Formula  Symmetry  System  Functional  Remark  Result
CsNa<sub>2</sub>NbO<sub>4</sub>  No. 121  biaxially strained by -1% in the (001) plane  r2SCAN+D3(BJ)  without LO-TO splitting  highest zone-center phonon 817 cm-1
Co<sub>5</sub>Ga  No. 65  -  PBEsol  -  longitudinal speed of sound in a polycrystal 5.903 km/s; transverse speed of sound in a polycrystal 3.001 km/s; elastic Debye temperature 453.1 K
GeSc<sub>3</sub>Te<sub>2</sub>  No. 71  -  r2SCAN  without LO-TO splitting  highest zone-center phonon 245 cm-1
Cu<sub>2</sub>Nb<sub>3</sub>  No. 139  -  vdW-DF-cx  -  volume 15 Å³/atom
CsScMnCl6  P312  -  HSE06  without LO-TO splitting  highest zone-center phonon 319 cm-1
BGa<sub>5</sub>N<sub>6</sub>  No. 156  -  PET-OMAD-S (machine-learned potential)  -  lowest optical phonon at the zone centre (negative if imaginary) 73.24 cm⁻¹
SrCaNI  R-3m  -  PBEsol  without LO-TO splitting  highest zone-center phonon 438 cm-1
Al<sub>4</sub>LaY  No. 216  using the YScAl<sub>4</sub> cell parameters  SOGGA  -  density of states within about 0.2 eV of the Fermi level 0.648 states/eV per atom